hexagonal boron nitride, defect pair of oxygen at the nitrogen position and oxygen at the nitrogen position, at the measured lattice, charge -1, spin 1/2, about C1 symmetry, nucleus: B with 3 N at 1.44 to 1.45 Å, 2.3 Å from the atom with the most spin
functional: DFT-HSE06
remark: in a test radical the isotropic part was over 25% off the all-electron value
isotropic ¹¹B hyperfine coupling constant: 7.23 MHz
dipolar hyperfine coupling T of ¹¹B (A∥ = a_iso + 2T): 1.57 MHz